Simulation summary

## NbMoAs2 (Imm2), (100) surface, 10.0 Å film
GGA-PBE results
remark: doubtful: it includes the strain energy of another functional's geometry
γ$_{surf}$: 1.88 J m-2

## LuNbS6 (lutetium niobium sulfide) (Pm), isolated sheet, 2 layers
PBE+D3(BJ) results
cleaving energy: 0.50 J m-2

## tetragonal HfZrO$_{4}$ (No. 113), neutral hafnium vacancy defect (Vac$_\text{Hf}$), pure-element reservoirs, 24-atom supercell
PET-OMat-S (machine-learned potential) results
energy of formation: 17.01 eV

## triclinic SiO$_{2}$ (No. 1)
HSE06@PBE results
theoretical largest energy gap near the Fermi level: 7.551 eV
theoretical HOMO-LUMO gap: 7.551 eV
lab value: SiO2 (phase not stated): band gap = 9.0 eV (indirect)